Simulation summary

Within MACE-MPA-0 (machine-learned potential), Sr3Ca3Sn2O in No. 164 (superlattice, 2/2 stacking) is found to have an E_form of -1.03 eV atom⁻¹.